Formula	Symmetry	Case	Method	Refractive index n at 150 nm (below the direct band gap)	Optical birefringence at λ = 150 nm (provided ħω is below the direct bandgap)
AcAlF6	R-3m	gap: HSE06, wavelength: 150, thickness: 500	r2SCAN+rVV10 with independent particles and HSE06's gap, at 150 nm	1.68	0.027